DFT results

CsSn [Cmcm], on the lattice of CsGe
functional: DFT (PBEsol)
remark: doubtful
Fermi velocity averaged over the Fermi surface: 4.537 10⁵ m/s

Pt₃Ti [Pm3̄m], same cell size and shape as TiCo₃
functional: optB88-vdW
Fermi velocity averaged over the Fermi surface: 3.524 10⁵ m/s